Calculated properties

With DFT-HSE06, we obtain for Si self-diffusion along the Σ19 (331)[1-10] symmetric tilt grain boundary in diamond-cubic Si (defect charge state 0) (remark: not checked against measurements; not relaxed in its magnetic state) an Evf of Si of 3.07 eV.